Simulation summary

crystal & space group & case & theory & remark & result \\
\hline
NbRhAu & No. 107 & - & r2SCAN+D3(BJ) & - & volume per atom 16.1 Å3/atom \\
NaPdPS4 & Fmmm & neutral Pd interstitial, 28-atom cell & DFT (PBEsol) & - & theoretical largest E$_{g}$ near the Fermi energy 1.100 eV; theoretical energy gap between occupied and unoccupied states 0.085 eV \\
CuO$_{2}$Br & No. 166 & (11$\bar{2}$0) slab, 4.7 Å thick & hybrid DFT (HSE06) & - & theoretical E$_{gap}$ 0.00 eV \\
Pd$_{8}$AuZn$_{2}$ & No. 12 & (001) slab, 17.8 Å thick & r2SCAN+SOC & doubtful: it includes the strain energy of another functional's geometry & surface formation energy 1.73 J/m² \\
ordered SnHf$_{0.5}$Zr$_{0.5}$S$_{3}$ & No. 26 & - & optB88-vdW & doubtful: it includes the strain energy of another functional's geometry & energy of mixing ΔE$_{mix}$ (reference states: SnZrS$_{3}$ and SnHfS$_{3}$, both in space group Pnma) 0.053 meV/atom \\
orthorhombic ZnGeN$_{2}$ & No. 33 & (010) slab, 6.4 Å thick & vdW-DF-cx & doubtful: it includes the strain energy of another functional's geometry & surface formation energy 2.03 J/m² \\
PdCoO$_{2}$ delafossite & - & - & SOGGA11 & - & density of states N(E) averaged over approximately E$_{F}$ ± 0.4 eV 0.333 states/eV per atom \\
KRuTeO6 & P312 & - & DFT (PBEsol) & not the ground state & E$_{f}$ -1.19 eV/atom \\
Hf2ZrV2Se10 & C2/m & P substituting for Se (next to 2 Hf and 1 V), 5% P & DFT (r2SCAN) & doubtful: the cells may differ in a second way, such as a distortion that only some of them made, so their differences needn't come from the stated change & density of states N(E) averaged over approximately E$_{F}$ ± 0.4 eV 0.346 states/eV per atom; spin polarisation near the Fermi level 51.84 %; net spin magnetic moment per cell 3.85 μB \\
Si2Se & Cmcm & sheet, 2 layers & mTASK & - & electron affinity (EA) 4.05 eV \\
MoAl$_{5}$ & No. 182 & sodium dopant on an aluminum site (site 1 of 3), 1/40 substitution & DFT (PBEsol) & - & density of states N(E) averaged over approximately E$_{F}$ ± 0.4 eV 0.249 states/eV per atom \\
ZrNi2Si2 & I4/mmm & Ru substituting for Si, 1 in 10 & hybrid DFT (HSE06) & - & substitution energy 2.88 eV \\
V$_{4}$Cr$_{2}$Mn$_{3}$ & No. 164 & (10$\bar{1}$1) slab, 12.6 Å thick & hybrid DFT (HSE06) & - & E$_{vac}$ − E$_{F}$ 3.79 eV \\
ordered Sc$_{0.4}$Ga$_{0.2}$Al$_{0.4}$N & No. 44 & neutral gallium vacancy, 50 atoms per supercell, pure elements as reference & SCAN+rVV10 & doubtful: it includes the strain energy of another functional's geometry & defect formation enthalpy ΔH$_{f}$ 6.99 eV \\
Y$_{3}$Ir$_{2}$AgIn$_{3}$ & No. 189 & - & DFT (r2SCAN) & - & volume per atom 21.8 Å3/atom \\
La$_{2}$O & No. 123 & (110) slab, 10.2 Å thick & MACE-MPA-0 (machine-learned potential) & - & surface formation energy 0.76 J/m² \\
ordered In$_{0.125}$Ga$_{0.75}$Al$_{0.125}$Sb & No. 1 & neutral antimony vacancy (site 7 of 8), calculated in a cell of 32 atoms & TM & - & theoretical energy gap between occupied and unoccupied states 0.000 eV \\
La$_{4}$Au$_{2}$Ag$_{3}$ & No. 164 & neutral gold antisite on the lanthanum site (7-fold site), 36 atoms per supercell, pure elements as reference & hybrid DFT (HSE06) & doubtful: it includes the strain energy of another functional's geometry & defect formation enthalpy ΔH$_{f}$ 0.22 eV \\
ScInS3 & Cc & Sb substituting for S (next to 2 In and 1 Sc), 1 in 18 & DD-r2SCANH & - & theoretical largest E$_{g}$ near the Fermi energy 1.625 eV; theoretical energy gap between occupied and unoccupied states 1.625 eV; net spin magnetic moment per cell 1 μB; largest atomic spin magnetic moment 0.366 μB \\
MoNiCu2 & P4mm & Zn substituting for Ni, 1 in 8 & DFT (PBEsol) & - & substitution energy -0.02 eV \\
MgPd5Ag4 & P4/mmm & (101) surface, 6.2 Å film & HISS & - & E$_{vac}$ − E$_{F}$ 4.36 eV \\
BaSrAg$_{6}$In & No. 156 & - & PET-MAD-S 1.6 (machine-learned potential) & - & v$_{t}$ (polycrystal) 1.268 km s⁻¹; elastic-constant Debye temperature T$_{D}$ 147.7 K \\
SnCSi$_{6}$ & No. 24 & - & PET-MAD-S 1.6 (machine-learned potential) & doubtful: the cell and its end members may not have kept one structure & energy of mixing ΔE$_{mix}$ (reference states: CSi$_{3}$ and SnSi$_{3}$, both in space group P$\bar{4}$m2) 84.76 meV/atom \\
La4Pd3Rh & Cm & - & DFT (PBEsol) & - & density of states N(E) averaged over approximately E$_{F}$ ± 0.4 eV 0.677 states/eV per atom; VRH shear modulus G 20.33 GPa; polycrystalline Young's modulus (Hill) 56.05 GPa; maximum zone-centre vibrational frequency of the computational cell 133.7 cm^-1; energy of mixing ΔE$_{mix}$ (reference states: LaRh and LaPd, both in space group Cmcm) -10.40 meV/atom; VRH Poisson's ratio 0.378 \\